First-principles data

Ga5P3Se3 (Pmm2) | DD-r2SCANH | computed electronic band gap 1.7 eV
Lu3Pd6Ag2Au (C2/m) | PET-OMat-S (machine-learned potential) | compression modulus 122 GPa